Compound; Space group; System; Method; Remark; Result
eta-TiNi3; P63/mmc; -; r2SCAN; without LO-TO splitting; highest Γ-point phonon frequency 299 cm-1
orthorhombic CuGeO₃; Pmma; at T = 300 K; r2SCAN+rVV10; -; "lattice thermal conductivity 9.8 W/m-K; lattice thermal conductivity κl in the absence of isotopic disorder 10 W/m-K; lattice thermal conductivity including grain-boundary scattering (100 nm grains) 7.6 W/m-K; lattice thermal diffusivity αL 3.8 mm²/s; constant-volume heat capacity 2.59 MJ/(m³ K); heat-capacity-weighted anharmonic linewidth (% of frequency) 1.9"
Ti₂CoSr₃O₉; P-3m1; -; r2SCAN+U; -; "average phonon frequency of the Sr atoms 135 cm-1; average phonon frequency of the Co atoms 340 cm-1; average phonon frequency of the Ti atoms 298 cm-1; average phonon frequency of the O atoms 394 cm-1"
Sn₂BiYO₇; Imma; holes; r2SCAN+SOC; -; "thermopower S with 1e+18 carriers/cm³ at 900 K 716 μV K⁻¹; thermopower S with 1e+19 carriers/cm³ at 900 K 518 μV K⁻¹; thermopower S with 1e+20 carriers/cm³ at 900 K 324 μV K⁻¹; thermopower S with 1e+21 carriers/cm³ at 900 K 155 μV K⁻¹"